Simulation summary

| Crystal | Case | Functional | Remark | Length of the O atom's shortest bond, to Al [Å] | Bader charge of the O atom [e] |
|---|---|---|---|---|---|
| interstitial O in a heterostructure of amorphous HfO2 between Ti3AlC(001) electrodes | depth in electrode 4.0 Å (from interface 1), sheet density 7.2×10¹³ cm⁻² | DFT-r2SCAN | one site in one model | 1.84 | -1.62 |